Simulation summary

Formula & Space group & System & Functional & Remark & Total spin magnetic moment of the cell [Bohr magnetons] & Largest atomic spin magnetic moment [Bohr magnetons] \\
\hline
Zn2Cd2MgO5 & Cm, monoclinic & Zn-site Fe (Fe(Zn)) (site 2 of 2), 1 in 6 & DFT-r2SCAN & doubtful: the moment doesn't fit the electron count, so bands are partly filled on this k-mesh & 4.937 & 3.813 \\